Formula, Space group, System, Functional, Remark, Result
NbWSe2Te2, P3m1, under biaxial strain of -2% in the (0001) plane, PBE+D3(BJ), -, average DOS within approximately ±0.2 eV of the Fermi level 0.688 states/eV per atom; strain energy Es 10.87 meV atom⁻¹; average in-plane stress (tensile positive) -3.603 GPa
Nb4CN3, Pm-3m, using the Hf4CN3 cell parameters, PBEsol, -, average DOS within approximately ±0.2 eV of the Fermi level 0.528 states/eV per atom
Ni2Cu2N, P4/mmm, -, LDA, doubtful, average DOS within approximately ±0.2 eV of the Fermi level 0.730 states/eV per atom; DOS spin polarization near EF -11.34 %
TaReSe3Te, P3m1, -, rev-vdW-DF2, -, average DOS within approximately ±0.2 eV of the Fermi level 0.855 states/eV per atom